compound, space group, system, method, remark, result
one N atom replacing one O atom in amorphous In-Ga-Zn oxide (In:Ga:Zn atomic ratio 2:2:1), -, "site bonds in the undoped host: Ga–O 1.84 Å, Zn–O 2.02 Å, In–O 2.09 Å, EF = E_VBM + Eg, atomic references ½N2 and ½O2", DD-PBE0, "a learned potential made the glass; not checked against measurements, and a related check on crystals missed; one site in one model", formation energy (charge +1) 5.93 eV; formation energy (charge -1) 3.86 eV
gaseous InH2(SMe), -, name: dihydrido(methanethiolato)indium, ωB97M-V without VV10//ωB97X-D3(BJ), not checked against measurements, mean static electronic polarizability 11.2 Å³
wurtzite GaN, P63mc, "vacancy of Ga next to a vacancy of N, charge 0, atom: N with 3 Ga at 1.85 to 1.86 Å, 2.1 Å from the defect", HSE06 ΔSCF on r2SCAN geometries, such values missed their lab check, core-level N 1s binding-energy shift (relative to the perfect crystal) -1.62 eV
a-InGaZnO (In:Ga:Zn = 5:1:6), -, metal with a share of the trapped electrons at an O vacancy holding one H (charge -1; with two electrons trapped on metals), r2SCAN ΔSCF, not checked against measurements; a learned potential made the glass; most sites may ionize in a larger cell; most sites are probably less stable than at charge +1, scatter (1σ) of the core-level Zn 2p binding-energy shift (over 5 sites where that is Zn) 0.19 eV
gaseous SnH2(NCMe)⁻, -, "doublet, in loosely held pieces, anion of: (acetonitrile)dihydridotin", ωB97X-D3(BJ), -, zero-point energy 1.522 eV
an adlayer of Cp on Sc/Si-terminated ScSi(010) (axes c < a < b), -, 1.6 nm² cell, optB88-vdW//rev-vdW-DF2, "not checked against measurements; a forced packing, past saturation; lies above a mixture of thinner and denser layers in rev-vdW-DF2", "mean formation energy per adsorbate (5.0 per nm², against CH4(g) and H2(g)) 4.89 eV"
gaseous CoCl⁻, -, "quartet, anion of: cobalt monochloride", ωB97X-D3(BJ), -, Co-Cl distance 2.246 Å
beta-Si3N4, -, "Y_Si, charge -2, spin 1/2, about Cs symmetry, nucleus: N with 3 Si at 1.71 to 1.76 Å, 3.25 Å from the atom with the most spin", PBEsol on HSE06 geometries, this charge is never the stable one, isotropic ¹⁴N hyperfine coupling a 43.5 MHz; axial ¹⁴N hyperfine coupling b (A∥ = a + 2b) 1.87 MHz; quadrupole coupling eQVzz/h of ¹⁴N -1.84 MHz; net spin on the atom (in its Voronoi cell) 0.070 electrons